r²SCAN + a Boltzmann size-effect model run on tetragonal diplatinum silicide, orientation-averaged, single crystal, diffuse surface scattering (p = 0) (remark: not checked against measurements; its bulk resistivity comes from a calculation that missed its lab check) finished: ρ(295 K) of a square wire, w = h = 5 nm = 33.3 μΩ-cm, ρ(295 K) of a square wire, w = h = 10 nm = 19.0 μΩ-cm, ρ(295 K) of a square wire, w = h = 20 nm = 11.7 μΩ-cm, ρ(295 K) of a square wire, w = h = 50 nm = 7.14 μΩ-cm
HSE06 run on α-gallium nitride, interstitial Ta, ground-state structure at each charge state q (remark: the same atoms are lower as another defect; not checked against measurements) finished: min eig(Pij), elastic dipole tensor, q = +2, EF − E_VBM = 0 (positive for expansion) = 23.5 eV, P2 (principal elastic dipole components ordered P1 ≤ P2 ≤ P3, positive = expansive), q = +2, EF = E_VBM = 29.6 eV, largest principal value of the elastic dipole tensor in charge state +2 with the Fermi level at the VBM (positive for lattice expansion) = 32.3 eV
DD-PBE0 run on O vacancy with two H inside, in amorphous InGaZnO (cation ratio In:Ga:Zn = 2:1:3), averaged across sites (remark: a learned potential made the glass; not checked against measurements) finished: min. hopping barrier (single hop), H moving among metals, charge state 0 = 0.65 eV
harmonic transition-state theory on rev-vdW-DF2 run on elementary step CH3C(CH3)C(CH3)CH3* → CH3C(CH2)C(CH3)CH3* + H* on the Ru/Si-terminated (110) surface of RuSi in the CsCl structure type (remark: this method missed its lab check on barriers) finished: log10(kf/s⁻¹) at 200 °C = 5.1, log10(kf/s⁻¹) at 300 °C = 6.5, log10(kf/s⁻¹) at 400 °C = 7.4, log10(k_rev/s⁻¹) at 300 °C, per site at unit coverages = 6.8, common logarithm of the reaction probability per molecule striking the surface from the gas at 300 °C = -6.2
rev-vdW-DF2 run on dissociation of adsorbed SiH into adsorbed H and adsorbed Si on the Si-terminated NbSi2(10-12) surface (remark: this method missed its lab check) finished: activation barrier relative to the adsorbed reactant = 0.75 eV
harmonic transition-state theory on optB88-vdW//rev-vdW-DF2 run on cleavage of CO2* into CO* and O* on Mo(110) with 10.7 CO per nm² preadsorbed, slab area 1.12 × 10⁻¹⁴ cm² per cell (remark: the same calculation in rev-vdW-DF2 missed its lab check on clean surfaces' barriers; the saddle is mainly another motion than the bond's breaking) finished: log10(kf/s⁻¹) at 200 °C = 4.9, log10(kf/s⁻¹) at 300 °C = 5.8, log10(kf/s⁻¹) at 400 °C = 6.5, log10(k_rev/s⁻¹) at 300 °C, per site at unit coverages = 0.3
HSE06 run on B substitutional at the S site of freestanding single-layer 1T-HfS2 (remark: the spin is unsure; such sites, shapes and spins missed their lab check) finished: total magnetic moment (spin only) in charge state -1 = 0.0 μB
RPBE + dilute-defect thermodynamics run on lutetium monosilicide in Cmcm, substitutional Si (Si_Lu) in the off-centre configuration (remark: not checked against measurements) finished: effective energy of formation of the defect at low temperature, stoichiometric crystal = 2.46 eV
r²SCAN+rVV10 run on hydroxylated α-Al2O3(0001), with 15.3 bridging OH per nm², reaction O-H* + O-HfCl3* → (O)2HfCl2* + HCl (later ligand exchange; following O-H* + HfCl4 → O-HfCl3* + HCl; the grafted Hf is bonded to one O and two OH of the surface), 1.37 nm² cell (remark: this method missed its lab check on barriers; a lower path may exist) finished: activation energy = 1.77 eV, reverse reaction barrier measured from an intermediate = 0.82 eV, Ea,overall incl. desorption (largest energy increase from any state to a later one) = 2.18 eV
LDA run on ZrO2:Sn (6.25 cat%) in the monoclinic P21/c phase, cell and ions relaxed to zero stress, single Zr30Sn2O64 SQS cell finished: tr(ε^S)/3 (static, relative) = 19.2, smallest principal static relative permittivity, strain-clamped = 15.8, intermediate principal static dielectric constant at constant strain = 20.0, highest principal component of the static clamped-strain permittivity = 21.9
DD-PBE0 on HSE06 geometries run on diamond cubic Si in Fd-3m, Ga on Si's site next to interstitial C, charge 0, spin 1/2, about C2v symmetry, nucleus: Si with 4 Si at 2.36 to 2.37 Å, 4.95 Å from the atom with the most spin, mean of 4 alike finished: spin-up minus spin-down electron count in the atom's Voronoi cell = 0.002 electrons
r²SCAN+rVV10 run on clean GaAs(001)-β2(2×4), reaction Ga(CH3)3(g) → Ga(CH3)2* + CH3* (dissociative adsorption) at the two atoms of one dimer (bare As and bare As), the dimer is a top one, 2.55 nm² cell finished: transition-state interatomic distance of the Ga–As bond made in the reaction = 4.20 angstrom, transition-state interatomic distance of the C–As bond made in the reaction = 2.25 angstrom, R(Ga-C) in the transition-state geometry, bond broken = 2.44 angstrom, lower bound on ν_imag at the transition state = 153 1/cm
PBE0-D3(BJ)//ωB97X-D3(BJ) run on gas-phase ion-pair formation e⁻ + SiCl2(OMe) → SiCl(OMe)⁺ + Cl⁻ + e⁻ (remark: not checked against measurements) finished: thermochemical onset at 0 K = 8.31 eV
ωB97M-V//ωB97X-D3(BJ) run on CH⁺ formation from gas-phase CHBr (e⁻ + CHBr → CH⁺ + Br + 2e⁻) (remark: a ground state's spin is unsure) finished: thermochemical onset at 0 K = 13.98 eV
r2SCAN run on 3C-silicon carbide, La substitutional on C, defect charge +3, La relaxes away from the ideal site finished: on-site IFC of La (softest axis) = 8.9 eV/Å², on-site force constant of La along the intermediate principal axis = 22.0 eV/Å², maximum principal value of the onsite force-constant tensor Φii of the lanthanum atom = 30.3 eV/Å²
HSE06 run on monoclinic zirconium dioxide, F substitutional on O complexed with interstitial F, ground-state structure at each charge state q (remark: not checked against measurements) finished: defect relaxation volume for q = 0 = 0.1 Å3, slope of the defect formation energy versus biaxial strain in the (001) plane (tensile positive) for charge state 0 = 16 meV/%, strain derivative of the defect formation energy under uniaxial tension along [100], charge state 0 = 47 meV/%